DFT results

Compound; Symmetry; System; Functional; Remark; Surface energy [J/m2]
Sc2PtSi; No. 38; (111) surface; r²SCAN; -; 1.27
orthorhombic LaScO3; Pnma; (121) surface; r²SCAN+rVV10; -; 1.46
Zr3Co4Ge4; No. 71; (011) surface; r²SCAN; -; 1.77
Hf3BN2; No. 164; (10-12) surface; r²SCAN; -; 1.64
MnIr2; No. 8; (310) surface; r²SCAN; -; 2.45
Lu5Ga3; No. 193; (10-12) surface; r²SCAN; -; 1.19
Hf4AlC2; Cmcm; (001) surface; r²SCAN; -; 2.08
wurtzite-derived MgGeN2; -; (010) surface; r²SCAN; -; 1.87
Ti3O4; No. 139; (100) surface; r²SCAN; -; 1.08
Ho6TlGa2; No. 71; (100) surface; r²SCAN; -; 1.26
Y7Ru2Te2; No. 44; (001) surface; r²SCAN; -; 0.88
Sc2MoO6; No. 136; (100) surface; r²SCAN+rVV10; -; 1.21
Y2RhGa3; Cm; (11-2) surface; r²SCAN+rVV10; -; 1.41
Ag2Al2TeSe3; C2; (20-1) surface; r²SCAN+rVV10; -; 0.50
TlAuBr4; No. 15; (001) surface; r²SCAN+rVV10; -; 0.23
Hf3Rh4; R-3; (4-3-11) surface; r²SCAN; -; 2.07
SrAg9Zn2; No. 141; (310) surface; r²SCAN; -; 0.91
Co3Be5; No. 65; (310) surface, non-spin-polarized; r²SCAN; -; 3.01
Sc2GaTe; No. 194; (10-11) surface; DFT-LDA; -; 0.71
M-YTaO4; C2/c; (010) surface; r²SCAN; -; 0.80
CuBe; No. 221; (211) surface; r²SCAN; -; 2.18
BaCu2GeS4; No. 152; (0001) surface; r²SCAN; -; 0.57
FeIn3; P42/mnm; (111) surface; r²SCAN+rVV10; -; 0.93
ZnMnSnO4; No. 91; (001) surface; r²SCAN+U; -; 1.22
SrIr4In2Ge4; I-42m; (301) surface; r²SCAN; may be polar; 1.39
LiCd2InS4; No. 8; (11-2) surface; r²SCAN; -; 0.46
Zr2TiN2; No. 12; (20-1) surface; r²SCAN+rVV10; -; 1.95
Fe2Co3Ge; No. 71; (123) surface; r²SCAN; -; 2.22
HfTiN; P-3m1; (10-13) surface; r²SCAN; -; 2.00
HgGa4P4Se; R3m; (0001) surface; r²SCAN+rVV10; may be polar; 0.91
BeSiAs2; No. 33; (110) surface; r²SCAN+rVV10; may be polar; 1.09
Na4BaTi2Si10B2O30; No. 2; (02-1) surface; r²SCAN; -; 1.17